PBE+D3(BJ) run on Mo₃ReS₈ in No. 8, freestanding sheet, 2 monolayers (remark: doubtful) finished: WF = 4.35 eV
DFT (LDA) run on ordered SnSSe₀.₇₅Te₀.₂₅ in No. 156, neutral missing selenium atom (site 2 of 3), 36-site supercell, all Δμ = 0 relative to the elemental phases (remark: doubtful: it includes the strain energy of another functional's geometry) finished: formation energy E_f = 1.34 eV
PET-OMAD-S+D3(BJ) (machine-learned potential) run on Mg3ZnO4 in R-3m finished: cell volume per atom = 9.2 A^3/atom
DFT (LDA) run on Cl₆Cs₅K in No. 12 finished: one-third of the trace of the high-frequency dielectric tensor = 3.104, long-wavelength index of refraction (isotropic average) = 1.762
mBJ run on ordered Al₀.₇₅In₀.₂₅P₀.₅Sb₀.₅ in No. 8 finished: me* = 0.29 m_e
DFT (r2SCAN) run on ReSiTi(101̄0) slab in No. 189, film thickness 7.9 Å (remark: doubtful: it includes the strain energy of another functional's geometry) finished: specific surface energy = 2.92 J/m2
HSE06@PBE run on CaSO₄ (calcium sulfate) in No. 216, (110) surface plane, film thickness 9.1 Å finished: calculated band gap Eg = 5.76 eV
DFT (r2SCAN) run on Janus SnSSe in P3m1, sheet, 1 layer (remark: doubtful) finished: electron affinity = 5.08 eV
DFT (PBE) run on α-tantalum hemicarbide finished: DOS near EF (about ±0.2 eV) = 0.237 states/eV per atom, mean Fermi speed = 4.449 10⁵ m/s
DFT (LDA) run on Bi₂GaSbTe₆ in No. 8, freestanding sheet, 2 monolayers finished: calculated band gap Eg = 0.24 eV
DFT (PBEsol) run on face-centered cubic palladium finished: DOS near EF (about ±0.2 eV) = 2.269 states/eV per atom, mean Fermi speed = 2.767 10⁵ m/s
DFT (PBE) run on AlIn3P4 in P-43m, neutral P-on-In antisite, 32-atom cell, from the pure elements finished: formation energy E_f = 2.24 eV
AM05 run on LaO₈Si₂Ta in No. 119, indium substituting for silicon (site 2 of 2), 1 out of 6 finished: cell spin magnetic moment = 1 Bohr magnetons, highest spin moment of any atom = 0.196 Bohr magnetons
DFT (LDA) run on Mg₃Sn(0001) slab in No. 194, film thickness 12.9 Å (remark: doubtful) finished: DOS near EF (about ±0.2 eV) = 0.406 states/eV per atom
DFT (LDA) run on Al₂Ni in No. 164 finished: cell volume per atom = 12.9 A^3/atom
PBE0@PBE run on ordered Al₀.₇₅Ga₀.₂₅Te, freestanding sheet finished: calculated band gap Eg = 2.67 eV
DFT (PBEsol) run on AuGaLi₂ in No. 216, zinc substituting for gallium, 1 out of 8 finished: DOS near EF (about ±0.4 eV) = 0.297 states/eV per atom
DFT (PBE) run on I₃P₃Sc₈ in No. 2, sulfur substituting for iodine (site 1 of 2), 1 out of 6 finished: DOS near EF (about ±0.4 eV) = 0.724 states/eV per atom
DFT (r2SCAN) run on AuTe2I in Pmma finished: calculated band gap Eg = 0.00 eV
vdW-DF-cx run on Ga2NP in R3m, (11-20) surface, 7.0 Å film (remark: doubtful: it includes the strain energy of another functional's geometry) finished: specific surface energy = 0.71 J/m2
hybrid DFT (HSE06) run on GaS (gallium(II) sulfide), germanium substituting for gallium in a sheet, 1 out of 18 finished: calculated max. energy gap near EF = 2.045 eV, calculated HOMO-LUMO gap = 0.483 eV, cell spin magnetic moment = 1 Bohr magnetons, highest spin moment of any atom = 0.191 Bohr magnetons
DFT (PBEsol) run on ordered Si₁.₅Ge₁.₅N₄ in No. 6, selenium substituting for nitrogen (site 2 of 8), 6.25% Se-doped finished: cell spin magnetic moment = 1 Bohr magnetons, highest spin moment of any atom = 0.136 Bohr magnetons
DFT (LDA) run on InGaSeTe in R3m, sheet, 2 layers finished: cleaving energy = 0.19 J/m2
PW91 run on zinc-blende GaSb in F-43m, Sn substituting for Sb, 1 in 16 (remark: doubtful: it includes the strain energy of another functional's geometry) finished: substitution energy = 0.53 eV